Simulation summary

* NaSbO3 (R3c): PBE effective mass of electrons 0.57 m0
* InGaY2N4 (#160), on the lattice of Y2ScInN4: LAK effective mass of electrons 0.38 m0
* wurtzite GaAs (P63mc), at 0.5 GPa: PBE (remark: doubtful: the gap is so narrow that the bands may be inverted) effective mass of electrons 0.02 m0 [observed: GaAs (phase not stated) at ambient pressure: electron mass = 0.067 m_e (Γ minimum)]
* Ga3AlO6 (#8), -1% biaxial strain in the (010) plane: PBE effective mass of electrons 0.27 m0
* Ge2SeTe, sheet: LDA (remark: doubtful) effective mass of electrons 0.59 m0
* GaAl3N4 (Cm), -1% biaxial strain in the (001) plane: PBE+D3 effective mass of electrons 0.32 m0
* chalcopyrite AlCuS2, +2% uniaxial strain along [100], other dimensions held: revPBE+D3(BJ) effective mass of electrons 0.20 m0 [observed: unstrained AlCuS2 (I-42d): electron mass = 0.12 m_e (single crystal, exciton reflectivity analysis)]
* MgCdSnGeO6 (R3), -2% uniaxial strain along [1-100]: r2SCAN effective mass of electrons 0.26 m0